Simulation summary

When C on Si's site next to F on C's site in 4H-SiC (P63mc) (4H polytype, charge 0, spin 1/2, on the hexagonal site of Si and the quasi-cubic site of C, about Cs symmetry, nucleus: Si with 4 C at 1.89 to 1.93 Å, 3.02 Å from the atom with the most spin, mean of 2 alike) is calculated with PBEsol on HSE06 geometries, the N↑ − N↓ in the atom's Voronoi cell is 0.014 electrons.
When a Cr<sub>Ti</sub> center in hexagonal Ti<sub>3</sub>SiC<sub>2</sub> (P6<sub>3</sub>/mmc) (lowest-energy inequivalent site) is calculated with RPBE on r2SCAN geometries (remark: not checked against measurements), the solution energy of Cr relative to bulk Cr and bulk Ti is 1.57 eV.
We ran harmonic transition-state theory on RPBE//rev-vdW-DF2 on the reaction Si3H8* → SiH3SiH2SiH2* + H* on Si-terminated MnP-type RhSi(011) (axes b < a < c) precovered with 4.4 PF3 per nm² (in-plane cell area 1.58 nm²) (remark: it may split as it lands; the saddle has no imaginary mode on a rigid slab; the reactant is unbound in this method, so this means little) and found that its log10(k<sub>f</sub>/s⁻¹) at 200 °C is 2.8, its log10(k<sub>f</sub>/s⁻¹) at 300 °C is 4.1 and its log10(k<sub>f</sub>/s⁻¹) at 400 °C is 5.1.
We ran r2SCAN+rVV10 on the reaction Pb (adatom) + Sb (top layer) → Pb (top layer) + Sb (adatom) (incorporation of an adatom) on clean Si(001)-2×1 terminated by a monolayer of Sb (A = 2.36 nm² per surface cell) (remark: not checked against measurements; includes a rearrangement of the surface) and found that its incorporation energy ΔE (exothermic negative) is 0.91 eV.
When a gain peak (mostly the rock of CH3 bonded to N; the highest in wavenumber of 4 such) in the infrared difference spectrum (after less before, reacting groups only, field normal to the surface, 20 cm-1 line width) of the step Hf(NMe2)4 → Hf(NMe2)3* + NMe2* on clean GaN(10-10) slab (in-plane cell area of 1.0 nm²) is calculated with r2SCAN+rVV10 (remark: not checked against measurements; the product may have lower forms), the ΔI<sub>IR</sub> gained per cell (equal-height single line) is 22 km/mol.
When the H<sub>3</sub>PO<sub>4</sub>-facilitated reaction of water with Si(SiH<sub>3</sub>)<sub>3</sub>-SiH<sub>3</sub> (a silicon cluster model) that breaks the Si–Si bond in aqueous solution (extra explicit waters: 3, etchant: 1 M, mechanism: direct (no adduct), path: alternative to the lowest found) is calculated with r2SCAN-D4/SMD//B3LYP-D4 (remark: this method missed its lab check), the maximum Gibbs energy rise from the reactants or any minimum to a later transition state at 25 °C is 176.6 kJ/mol.
When an O atom (bonded to 4 In; 3.31 Å from the defect) at an O vacancy (charge +2; the missing O was bonded to 2 In and 1 Zn; nearest metals Zn at 1.7 Å, In at 2.5 Å, In at 2.6 Å, In at 3.4 Å and In at 3.5 Å) in amorphous indium gallium zinc oxide with an atomic ratio of In:Ga:Zn = 10:1:1 is calculated with HSE06 on r2SCAN geometries (remark: such values missed their lab check; a learned potential made the glass), the ¹⁷O quadrupole coupling constant (C_Q) is 1.97 MHz.
When a Si vacancy (charge 0; 7.6 Å into the Si from the interface; nearest its centre are Si at 2.0 Å, Si at 2.1 Å and Si at 2.1 Å) in a stack of 1.5% biaxially tensile-strained SiO<sub>2</sub>/Si(001) stack is calculated with PBEsol on HSE06 geometries (remark: atoms' shifts narrowly missed their lab check; one small model of the interface), the Si 2p ΔBE due to the defect (initial state, single atom, r = 2.0 Å from the defect centre) is 0.42 eV, the initial-state ΔBE(Si 2p) due to the defect (single atom, lower ΔBE of 2 site types 2.1 Å from defect center) is 0.25 eV, the initial-state Si 2p BE shift due to the defect for the atom with the higher of 2 distinct values 2.1 Å from its center is 0.53 eV, the Si 2p ΔBE due to the defect (initial state, single atom, r = 2.2 Å from the defect centre) is 0.43 eV, the initial-state ΔBE(Si 2p) due to the defect (single atom, lower ΔBE of 2 site types 3.5 Å from defect center) is 0.24 eV and the initial-state Si 2p BE shift due to the defect for the atom with the higher of 2 distinct values 3.5 Å from its center is 0.30 eV.
When a stack of two identically oriented MgCl<sub>2</sub> monolayers in the AbC BcA arrangement (registry given bottom first, anions in caps) is calculated with HSE06-D3(BJ) on r2SCAN+rVV10 geometries (remark: not checked against measurements; sensitive to the layer spacing, which this method didn't relax), the relative energy with respect to AbC AbC stacking is 0.87 meV per unit cell.
When the reaction Ta-N + H2 → Ta-H + H-N of one molecule with one Ta-N bond in non-crystalline Ta<sub>3</sub>N<sub>5</sub> (one typical site: 2.01 Å bond, attacked Ta with 6 N neighbors, leaving N with 4 Ta neighbors, angles to the bond 87°, 94° and 152°) is calculated with transition-state theory on r2SCAN+rVV10 (remark: not checked against measurements; a learned potential made the glass; the search is unsure in glasses with a metal; the attacked bond doesn't fully break; no tunnelling or back reaction), the log10 of the rate constant in s⁻¹ from the pre-reaction complex at 400 °C is 0.3, the log10(r/s⁻¹) for the per-bond rate r at 400 °C and an equilibrium gas pressure of 1 bar is -8.4, the log10 of the rate constant in s⁻¹ from the pre-reaction complex at 900 °C is 5.2 and the log10(r/s⁻¹) for the per-bond rate r at 900 °C and an equilibrium gas pressure of 1 bar is -2.1.
When the B<sub>Ga</sub>–H<sub>i</sub> center in zinc-blende GaAs (charge 0, spin 1/2, about C3v symmetry, nucleus: Ga with 4 As at 2.45 to 2.46 Å, 10.49 Å from the atom with the most spin, mean of 3 alike) is calculated with HSE06 hybrid DFT, the N↑ − N↓ in the atom's Voronoi cell is 0.002 electrons and the local p-channel spin population (PAW-sphere projection) is 0.001 electrons.
We ran r2SCAN meta-GGA on the 20 O atoms (those within 4 Å of the defect) at an O vacancy with one H 4.6 Å away (charge +1; as H on metal; the missing O was bonded to 1 In and 3 Zn; the metals nearest to the vacant site are Zn at 1.9 Å, Zn at 2.3 Å, In at 2.6 Å, Zn at 2.9 Å and Ga at 3.2 Å) in a-InGaZnO<sub>4</sub> model prepared by cooling at 270 K/ps (remark: not checked against measurements; a learned potential made the glass; includes a lasting rearrangement of the glass; without the cell's charged background, about 0.2 eV higher per unit of positive charge) and found that its initial-state ⟨E<sub>B</sub>(defect) − E<sub>B</sub>(no defect)⟩ for the O 1s level of the same atoms is -0.24 eV.
When a freestanding 3.06-nm-thick (11-20)-oriented thin film of hexagonal WC (P-6m2) (21-atomic-layer film with current flowing along [0001] at 300 K) is calculated with PBEsol on rescaled r2SCAN geometries (remark: not checked against measurements; functionals differ widely on its moments), the ballistic conductance per unit width G/W is 12.2 G₀/nm, the ballistic conductance normalised to cross-sectional area is 0.310 ×10¹⁵ S/m², the per-area ballistic conductance ratio (G/A)/(G/A)_bulk is 1.26 and the CRTA conductivity divided by the bulk value at identical τ is 0.912.
When an O atom (bonded to 1 Ga and 3 Zn at 1.87 to 2.10 Å) in non-crystalline Ga-Zn oxide of metal composition Ga:Zn = 2:1 (quenched, defect-free, sample ID 3) is calculated with r2SCAN with semicore states (remark: such values missed their lab check; a learned potential made the glass), the ¹⁷O quadrupole coupling constant (C_Q) is -3.79 MHz.
When an interfacial Ge dangling bond (Si₂Ge back-bonds) at SiO<sub>2</sub> on unstrained Si<sub>0.5</sub>Ge<sub>0.5</sub>(001) (0.5 Å into the Si0.5Ge0.5 from interface 2, total charge 0, reaction: Ge-H + HCl → Ge-Cl + H2) is calculated with HISS + transition-state theory with a kT/h prefactor (remark: one path at one site in one model; not checked against measurements), the log10 k_−1 (k_−1 in s⁻¹, reverse step, ZPE-corrected) at 125 °C is -1.9 and the log10 k_−1 (k_−1 in s⁻¹, reverse step, ZPE-corrected) at 400 °C is 4.4.
We ran r2SCAN+rVV10 on the ligand transfer F* + HI → I* + HF, which hands I to a top Ga atom (originally bonded to 5 F) on (01-12) GaF<sub>3</sub> at the fivefold site (surface area of 2.01 nm² per cell) (remark: not checked against measurements; the product has a lower form) and found that its energy of reaction between the separated reactants and the separated products is 0.59 eV and its desorption energy of the gaseous reaction product is 0.81 eV.
We ran r2SCAN on r2SCAN+rVV10 geometries on a surface Ge atom (bonded to 2 Si and Ge, and to Hf of the adsorbate; 0.2 Å below the adsorbate-free surface's top heavy atom) beside intact adsorbed Hf(NMe2)4 on clean, dimerized Si<sub>0.5</sub>Ge<sub>0.5</sub>(100) with p(2x2) dimer buckling (surface coverage 0.82 nm⁻²) (remark: one random arrangement of the alloy; a bond of the surface opens) and found that its ground-state Bader charge of Ge is -0.37 e and its Bader charge of Ge with the core hole (hole charge included) is -0.76 e.
We ran rev-vdW-DF2 on the reaction SiH2I2* → SiH2I* + I* on Si-terminated Mo3Si(110) precovered with 7.4 Br per nm² (1.35 nm² cell) (remark: not checked against measurements; the layer rearranges into a higher form than its reference, and a lower one may exist) and found that its reaction energy E<sub>rxn</sub>, non-interacting separate adsorbates is 0.99 eV.
When the N–N interstitial–interstitial complex in cubic Co (Fm-3m) (supercell with 108 lattice sites) is calculated with RPBE on rescaled r2SCAN geometries (remark: not checked against measurements), the binding energy E<sub>b</sub> in the most energetically favorable arrangement identified (positive values indicate attraction) is -0.005 eV.
We ran r2SCAN+rVV10//rev-vdW-DF2 on ZrHCp2Cl adsorbed on Al-terminated D023-ZrAl3(110) (remark: the same calculation in rev-vdW-DF2 missed its lab check; some starts fell apart, so it may be short-lived) and found that its energy of formation from Zr(s), CH<sub>4</sub>(g), HCl(g) and H<sub>2</sub>(g) is 7.44 eV.
When the Hf<sub>In</sub>–V<sub>In</sub> center in cubic In<sub>2</sub>O<sub>3</sub> (-1 charge state, spin-1/2, at In sites with 6 and 6 O neighbors at average distances of 2.18 and 2.19 Å respectively, near-C1 symmetry) is calculated with HSE06 hybrid DFT (remark: this charge is never the stable one), the total hafnium spin population is 0.00 electrons, the total indium spin population is -0.02 electrons and the total oxygen spin population is 1.02 electrons.
We ran r2SCAN+rVV10 on the reaction Ge-H* + ZrCl4 → Ge-Cl* + ZrHCl3 (ligand's swap with surface hydrogen) on H-saturated Ge(100)-(2×1) dimer surface, one H per dimer atom (A = 1.28 nm² per surface cell) (remark: not checked against measurements) and found that its activation energy with respect to the adsorbed reactant is 1.22 eV, its energy of the transition state above the separated reactants is 0.65 eV, its reverse barrier from the adsorbed products is 0.13 eV and its overall kinetic barrier for reaction and desorption (largest cumulative climb between any state and a later one) is 1.95 eV.
We ran HSE06 hybrid DFT on the Al<sub>Si</sub>–N<sub>O</sub> center in tetragonal HfSiO<sub>4</sub> (I4<sub>1</sub>/amd) (charge +3, spin 1/2, about C1 symmetry, nucleus: Al with 4 O at 1.70 to 1.81 Å, part of the defect, 2.91 Å from the atom with the most spin) (remark: the isotropic part lacks core polarization) and found that its a<sub>iso</sub>(²⁷Al) is -0.55 MHz and its ²⁷Al anisotropic hyperfine constant b (A∥ = a + 2b) is 0.70 MHz.
When an O<sub>Sb</sub> center in cubic ordered AlSb<sub>0.125</sub>As<sub>0.875</sub> (F-43m) (alloy with an ordered atomic arrangement) is calculated with DD-RSH-CAM (remark: this method missed its lab check), the upper limit of the stable charge-state range is 1 e and the lower limit of the stable charge states is -1 e.
When a Mn<sub>Al</sub> center in zinc-blende AlAs (most favourable atomic arrangement for each defect charge) is calculated with HSE06 hybrid DFT (remark: not checked against measurements), the ε(0/-1) − E<sub>VBM</sub> at ΔV/V = -1.5% (hydrostatic) is 0.366 eV, the ε(0/-1) − E<sub>VBM</sub> at ΔV/V = +1.5% (hydrostatic) is 0.344 eV, the charge transition level ε(0/-1) relative to the VBM at -2% biaxial strain in the (001) plane, most favorable defect orientation is 0.375 eV, the charge transition level ε(0/-1) relative to the VBM at +2% biaxial strain in the (001) plane, most favorable defect orientation is 0.320 eV, the CTL (0/-1) from the valence band edge at -1% strain, [110] uniaxial loading, most favourable orientation is 0.350 eV and the CTL (0/-1) from the valence band edge at +1% strain, [110] uniaxial loading, most favourable orientation is 0.343 eV.
When HfO<sub>2</sub> in the antipolar Pbca structure, dual-substituted on the cation sublattice with 3.12% Al and 3.12% V (0 GPa, Hf<sub>30</sub>AlVO<sub>64</sub> quasirandom supercell, single configuration) is calculated with HSE06 on r2SCAN+rVV10 geometries (remark: not checked against measurements), the calculated energy gap (counting any defect levels) is 3.10 eV.
When the rock-salt phase of AlN containing 2.08 at.% Hf (cation basis) and 2.08 at.% C (anion basis) (0 GPa, Al<sub>47</sub>HfCN<sub>47</sub> quasirandom supercell, single configuration) is calculated with r2SCAN meta-GGA (remark: not checked against measurements), the lattice constant a is 4.060 Å.
When an added F atom (bonded to 3 In at 2.20 to 2.27 Å; 6.8 Å into the amorphous In3GaZn2O8 from the other interface) at an O vacancy with added 2 F (charge 0; 6.6 Å into the amorphous In3GaZn2O8 from the interface) in a stack of amorphous Al2O3 on amorphous In3GaZn2O8 is calculated with HSE06 hybrid DFT (remark: one small model of the interface; includes a wider rearrangement of the stack), the F IAO charge (ground state) is -0.50 e.
We ran r2SCAN+rVV10 on a surface Zr atom (bonded to 6 O, and to N of the adsorbate; 1.3 Å below the adsorbate-free surface's top heavy atom) beside intact adsorbed (3-aminopropyl)triethoxysilane on hydroxylated monoclinic ZrO<sub>2</sub>(-111) surface (4.5 bridging OH/nm²) (surface coverage 0.75 nm⁻²) (remark: a bond of the surface opens) and found that its Zr-O bond length (min) is 2.06 Å, its maximum bond distance r<sub>max</sub>(Zr–O) is 2.27 Å and its Zr–N bond length to the adsorbate is 2.38 Å.
We ran ωB97X-D3(BJ) on the precursor complex for the gas-phase IrH(CO)<sub>4</sub> + SiF<sub>2</sub> → Ir(SiHF<sub>2</sub>)(CO)<sub>4</sub> insertion (spin singlet) and found that its S − ΣS(free reactants) at 298 K, 1 bar is -154.0 J/(mol K) and its Hirshfeld partial charge summed over the first reactant's atoms is 0.23 e.
We ran r2SCAN + transition-state theory with a kT/h prefactor on an interfacial Ge dangling bond (Si₂Ge back-bonds) at SiO<sub>2</sub> on unstrained Si<sub>0.75</sub>Ge<sub>0.25</sub>(001) (0.9 Å into the Si0.75Ge0.25 from interface 1, total charge 0, reaction: Ge• + H2O → Ge-OH + H) (remark: one path at one site in one model; the released atom ends up bonded, not free; not checked against measurements) and found that its decadic logarithm of the forward rate constant in 1/s, corrected for zero-point energy, at 125 °C is 5.6, its decadic logarithm of the forward rate constant in 1/s, corrected for zero-point energy, at 400 °C is 8.8, its log10 k_−1 (k_−1 in s⁻¹, reverse step, ZPE-corrected) at 125 °C is 5.1 and its log10 k_−1 (k_−1 in s⁻¹, reverse step, ZPE-corrected) at 400 °C is 8.5.
When a Fe<sub>i</sub> center in β-Ga<sub>2</sub>O<sub>3</sub> (charge state +3, 5 unpaired electrons, free-carrier scattering neglected, directionally averaged) is calculated with HSE06 (partly with r2SCAN force constants) + T-matrix and Boltzmann transport (remark: the same calculation in r2SCAN missed its lab check on dopants that give free carriers; the defect's scattering is probably a little low; leaves out scattering by the defect's spin or reorientation; rough, as a distortion around the defect is nearly unstable), the κ<sub>L</sub> at 300 K with 1 × 10¹⁷ defects/cm³ is 16.2 W/(m K), the phonon thermal conductivity at 300 K and a defect density of 1 × 10¹⁸ cm⁻³ is 16.1 W/(m K), the phonon contribution to the thermal conductivity at 300 K with 1 × 10¹⁹ defects per cm³ is 15.1 W/(m K), the lattice contribution to the thermal conductivity at 300 K with 1 × 10²⁰ defects per cm³ is 10.6 W/(m K) and the κ<sub>L</sub> at 300 K with 1 × 10²¹ defects/cm³ is 5.08 W/(m K).